Simulation summary

compound & symmetry & system & functional & result \\
\hline
Ba$_2$GeS$_4$ & Pnma & - & HSE06 & calculated E$_g$^dir 3.38 eV \\
SnNiCu$_2$O$_4$ & P2/m & - & r²SCAN & volume 12.1 Å³ per atom \\
WSnO$_4$ & Pnna & - & r²SCAN & magnetic moment per atom 0.00 μB per atom \\
HgNa$_2$SiTe$_4$ & I$\bar{4}$2m & - & r²SCAN+rVV10 & magnetic moment per atom 0.00 μB per atom \\
Nb2Pd3Se8 & Pbam & - & r²SCAN+rVV10 & magnetic moment per atom 0.00 μB per atom \\
Zr$_3$N$_2$ & R$\bar{3}$c & - & HSE06 & calculated band gap E$_g$ 0.00 eV \\
ScO & Pmmn & interstitial Co & r²SCAN & binding energy E$_b$ of one inserted Co atom -1.82 eV; V(host + one Co atom) − V(host) 11.6 Å^3; change in the cell's net magnetic moment due to a single cobalt interstitial 0.97 μB \\
thortveitite-type Sc$_2$Si$_2$O$_7$ & - & - & TASK & calculated direct–fundamental bandgap difference (TASK) 0.16 eV \\
CdInBr3 & Pnma & - & r²SCAN+rVV10 & rigidity modulus 10 GPa; E-modulus 27 GPa \\
AlYO$_3$ perovskite & - & - & the study of doping limits (r²SCAN, against HSE06's band edges) & n-type doping limit below the conduction band minimum 1.71 eV; Fermi-level limit for hole doping, measured upward from the top of the valence band 0.86 eV \\
defect chalcopyrite Ga$_2$HgSe$_4$(102) & I$\bar{4}$ & atoms: as cut, against: GaAs & HSE06, as a correction to r²SCAN+rVV10 & IP (HSE06) 5.94 eV; electron affinity χ calculated with HSE06 4.17 eV \\
aluminum bismuth arsenide (Al$_8$BiAs$_7$) & No. 216 & - & r²SCAN & rigidity modulus 42 GPa; E-modulus 105 GPa \\